- CaRh₂O₄ [Pnma], face: (1 0 0), rich: O: r2SCAN (100) surface energy γ for the lowest-energy termination at the oxygen-rich limit 1.19 J/m2